Simulation summary

underdense amorphous InGaZnO4 of density 5.24 g/cm³, O atom (bonded to 2 In and 1 Zn; to 1 In and 2 Zn without the defect; 2.58 Å from the defect) at an O vacancy holding two H (charge 0; as two H on metals; the missing O was bonded to 2 Ga and 1 Zn; nearest metals Zn at 1.7 Å, Ga at 2.0 Å, Ga at 2.7 Å, Zn at 2.8 Å and Zn at 3.5 Å)
functional: HSE06 on r²SCAN geometries
remark: such values missed their lab check; a learned potential made the glass; includes a lasting rearrangement of the glass
quadrupole coupling C_Q of ¹⁷O: 4.10 MHz